Computed values

hydroxylated m-HfO₂(1̄11) slab with 2.3 singly coordinated and 2.3 bridge-bonded OH groups per nm² of surface, surface Hf atom (bonded to 6 O, and to N of the adsorbate; 1.8 Å below the adsorbate-free surface's top heavy atom) beside intact adsorbed SiH3(NEt2), coverage 0.76 per nm² by r²SCAN+rVV10 → shortest bond length Hf-O 2.07 Å, longest bond length Hf-O 2.29 Å, bond length Hf-N (to the adsorbate) 2.55 Å